Computed values

B2 VRu (space group Pm-3m) by LDA => total magnetic moment per atom 0.00 Bohr magnetons per atom
trigonal Mn1 N2 Na2 (space group P-3m1) by HSE => total magnetic moment per atom 0.48 Bohr magnetons per atom
Ti4Fe2CN (space group P-3m1) by r²SCAN => total magnetic moment per atom 0.26 Bohr magnetons per atom
orthorhombic Co1 Fe1 (space group Cmmm), +0.5% uniaxial strain parallel to [001] by GGA-PBE => total magnetic moment per atom 2.13 Bohr magnetons per atom; vs experimental value: unstrained Co1 Fe1 (CsCl type (B2), Pm-3m): saturation moment per atom 2.35 μB (atomically ordered)
monoclinic Al5 Co2 Mn1 Ni1 Pt1 (space group Pm), in the unit cell of Fe5Co2MnPtNi by r²SCAN (remark: doubtful) => total magnetic moment per atom 0.12 Bohr magnetons per atom
cubic Mn1 Te2 (space group Pa-3), +3% (110) biaxial strain, out-of-plane dimension fixed by GGA-PBE => total magnetic moment per atom 1.10 Bohr magnetons per atom
rhombohedral Fe1 Mn3 Si4 (space group R3) by GGA-PBE => total magnetic moment per atom 0.37 Bohr magnetons per atom
orthorhombic Mn1 Ni2 Pt1 (space group Cmmm) by LAK (remark: not the ground state) => total magnetic moment per atom 1.41 Bohr magnetons per atom
orthorhombic Co1 Ni1 Pt2 (space group Cmmm), (010)-plane biaxial strain: +1% by GGA-PBEsol => total magnetic moment per atom 0.88 Bohr magnetons per atom
CdNiO2 (space group R-3m) by LDA (VWN) => total magnetic moment per atom 0.49 Bohr magnetons per atom
Br2 Co1, 2D sheet by GGA-PBEsol => total magnetic moment per atom 1.00 Bohr magnetons per atom
rhombohedral Co1 Mo3 Ru3 (space group R3m), (0001)-plane biaxial strain: +1.5% by GGA-PBEsol => total magnetic moment per atom 0.13 Bohr magnetons per atom
cubic Be15 Co8 Zr6 (space group Fm-3m) by GGA-PBE => total magnetic moment per atom 0.00 Bohr magnetons per atom
orthorhombic Mn1 W1 (space group Cmmm) by LDA => total magnetic moment per atom 0.60 Bohr magnetons per atom
Heusler Rh2MnSn (space group Fm-3m) by TPSS => total magnetic moment per atom 1.21 Bohr magnetons per atom; vs experimental value: saturation moment per atom 0.775 μB (Heusler, 5 K)
hexagonal Co1 Cu1 (space group P-6m2), (10-10)-plane biaxial strain: +1.5% by GGA-PBEsol => total magnetic moment per atom 0.78 Bohr magnetons per atom